First-principles data

Q: What does DFT (r2SCAN) give for an O atom (bonded to 2 In and 2 Zn; 3.62 Å from the defect) at an O vacancy holding one H (charge -1; as H on metal; the missing O was bonded to 1 In and 3 Zn; nearest metals Zn at 1.8 Å, Zn at 2.0 Å, Zn at 2.2 Å, In at 2.7 Å and Zn at 3.0 Å) in amorphous InZnO_x (In/Zn = 1/5) (remark: not checked against measurements; a learned potential made the glass; it may ionize in a larger cell; metals trap two of the electrons, and in HSE06 such forms are almost never as stable as charge +1; includes a lasting rearrangement of the glass; without the cell's charged background, about 0.2 eV higher per unit of positive charge; with the core hole its sign may differ)?
A: The initial-state oxygen 1s core-electron binding energy minus its mean value in the film without defects is 0.15 eV and the initial-state O 1s core-level shift (CLS) from the same atom's binding energy in the pristine structure is 0.03 eV.

Q: What does r²SCAN with semicore states give for an O atom (bonded to 3 Ga at 1.86 to 1.90 Å) (the highest in coupling of 4 such) in amorphous Ga2O3 (defect-free, quenched sample 7) (remark: such values missed their lab check; a learned potential made the glass)?
A: The oxygen-17 quadrupolar coupling C_Q is 6.77 MHz.

Q: What does rev-vdW-DF2//r²SCAN+rVV10 give for HBr on a bare zinc-blende-phase ZnS(110) slab (coverage 0.82 per nm², intact) (remark: the same calculation in r2SCAN+rVV10 missed its lab check; at best metastable, as a reacted form is lower in r2SCAN+rVV10)?
A: The energy of adsorption, negative when adsorption is favorable is -0.35 eV.

Task: estimate the transition-state theory on rev-vdW-DF2//r²SCAN+rVV10 result for the etch step (*N)Si(OH)3 + H2O(g) → *NH + Si(OH)4(g) (H2O breaking the last Si-N back bond; once the site has reacted with 2 H2O) on amorphous Si3N4 with NH2 and NH surface densities of 4.3 and 4.3 nm⁻² (at the Si that starts bonded to O at 1.62, O at 1.64, O at 1.64 and N at 1.75 Å, whose 1.75 Å bond breaks, 1.16 nm² cell) (remark: r2SCAN+rVV10 missed its lab check on barriers; its edge-sharing tetrahedra may be unusually reactive; one patch of a glass that a learned potential made; one site of one small amorphous model; the surface is metastable, as it has a lower form).
Answer: base-10 logarithm of the first-order rate constant in s⁻¹ for reaction of the adsorbed reactant at 25 °C -13.6, base-10 logarithm of the first-order rate constant in s⁻¹ for reaction of the adsorbed reactant at 250 °C -2.6 and base-10 logarithm of the first-order rate constant in s⁻¹ for reaction of the adsorbed reactant at 600 °C 3.3

Q: What does hybrid DFT (HSE06) give for Pd on Zr's site in monoclinic ZrO2 (space group P21/c) (charge +1, spin 1/2, about C1 symmetry, nucleus: O with 1 Pd at 2.00 Å and 2 Zr at 2.36 to 2.39 Å, with the most spin) (remark: a lower, rearranged state exists)?
A: The principal component of A(¹⁷O) with the smallest absolute value is 65.4 MHz, the principal component of A(¹⁷O) with the second-largest magnitude is 76.7 MHz, the principal component of A(¹⁷O) with the largest absolute value is -311 MHz and the core correction A1c to the ¹⁷O Fermi-contact hyperfine coupling is 113 MHz.

Task: estimate the r²SCAN on HSE06 geometries result for Pt on Si's site next to S on Si's site in diamond cubic Si (space group Fd-3m) (charge +1, spin 1/2, about C1 symmetry, nucleus: Si with 1 Pt at 2.33 Å and 3 Si at 2.34 to 2.41 Å, 2.33 Å from the atom with the most spin) (remark: the isotropic part lacks core polarization).
Answer: isotropic hyperfine constant a(²⁹Si) -35.6 MHz and anisotropic HF interaction constant b for ²⁹Si (defined by A∥ = a + 2b) -7.16 MHz

Task: estimate the rev-vdW-DF2//r²SCAN+rVV10 result for the reaction BCl3 → BCl2* + Cl* (dissociative adsorption) on clean (111) surface of Al (1.10 nm² cell) (remark: r2SCAN+rVV10 missed its lab check on barriers).
Answer: transition-state energy relative to the adsorbed state 0.06 eV, saddle-point energy relative to the separated reactants -0.55 eV, reverse activation energy 0.11 eV and max(Ej − Ei) over all states i and later states j of the reaction path 0.06 eV

Q: What does r²SCAN+rVV10 give for the reaction 1/2 H2(g) → H(surface) on GaAs(110) + 3.0 H/nm² (adsorbed on the bare surface) (1.35 nm² cell) (remark: this method missed its lab check on metals)?
A: The ΔEr averaged over coverage from 0 to this value is -0.12 eV and the mean energy change of the reaction on going from 1.5 nm⁻² to this coverage is -0.16 eV.

Task: estimate the r²SCAN+rVV10 result for a free-standing (100) film of 8 cation layers cut from rock salt (Fm-3m) AlN (2×2 cell, with 3 H2O taken up on each face per 32 Å² cell) (remark: not checked against measurements; it may have no barrier to the lower form; only metastable).
Answer: average bond length of 5-fold coordinated surface N 1.96 Å, mean net Bader charge of surface N coordinated to 5 metal atoms -2.42 e, ⟨dM–NH2⟩ for 1-coordinate surface NH2 1.88 Å, mean net Bader charge of NH2 attached to 1 cation at the surface -0.78 e, ⟨dM–NH3⟩ for 1-coordinate surface NH3 1.99 Å and mean net Bader charge of NH3 attached to 1 cation at the surface -0.01 e

Task: estimate the ωB97X-D3(BJ) result for the gas-phase RhCl3 + GeH4 ligand-exchange product complex before dissociation into RhHCl2 and GeH3Cl (singlet).
Answer: Ge–Cl distance (bond formed in the reaction) 2.19 Å and Ge-Cl Mayer bond order (bond formed by the reaction) 0.84

Task: estimate the DFT (r2SCAN) result for C_O near the a-Al2O3/a-InGa3Zn2O8 interface (1.8 Å into the amorphous InGa3Zn2O8 from interface 1) (remark: one site in one model; one charge is only metastable; the glass itself may hold the carrier; includes a wider rearrangement of the stack; an unsure charge correction; its depth differs with its charge; the same calculation in HSE06 missed its lab check).
Answer: ε(+6/+2) − E_VBM, a-InGa3Zn2O8 2.50 eV

Q: What does LAK on r²SCAN geometries give for an O atom (bonded to 2 Ga; to 2 Ga and 1 Zn without the defect; 1.55 Å from the defect) at interstitial H (charge +1; as a hydroxyl; nearest metals Ga at 2.3 Å, Ga at 2.5 Å, Zn at 2.6 Å, Ga at 2.6 Å and Zn at 3.1 Å) in amorphous GaZnO_x (Ga/Zn = 5/1) (remark: such values missed their lab check; a learned potential made the glass)?
A: The oxygen-17 quadrupolar coupling C_Q is -5.22 MHz.

Q: What does DD-PBE0 give for an O vacancy in amorphous In-Zn oxide (In:Zn = 5:1) (remark: a learned potential made the glass; not checked against measurements; some of its traps are shallow in r2SCAN, and may ionise in a larger cell; leaves out sites that trap nothing; at some sites another trap is over 1 eV lower)?
A: The σ[ε(+2/0)], site-to-site is 0.46 eV.

Task: estimate the RPBE result for boundary diffusion of Ag in hcp Ru along the (11-21)[1-100] symmetric tilt boundary (remark: the same calculation in r2SCAN missed its lab check).
Answer: solute segregation energy from the preferred site in bulk ruthenium (negative for binding) -0.45 eV

Q: What does r²SCAN on r²SCAN+rVV10 geometries give for Sb-doped 2H-MoSe2 (P63/mmc) with 2.08% of Se sites substituted (6.7×10²⁰ cm⁻³) (bulk layered crystal, periodic array of neutral dopants, at the undoped r2SCAN+rVV10 lattice, no spin-orbit coupling) (remark: the same calculation in HSE06 missed its lab check; the sampled k-points may miss some valleys)?
A: The optical effective mass of the undoped host with the same number of holes in a jellium background is 1.00 m0 and the unscreened Drude plasma frequency of the pure host with equivalent jellium-compensated hole doping is 0.961 eV.

Q: What does r²SCAN + T-matrix and Boltzmann transport give for the B_i defect in α-GaN (charge +1, no free-carrier scattering, 1e20 defects/cm³, averaged over directions) (remark: this method missed its lab check on dopants that give free carriers; the defect's scattering is probably a little low)?
A: The lattice thermal conductivity at 300 K with defect scattering from force-constant changes only (defect mass neglected) is 126 W/m-K.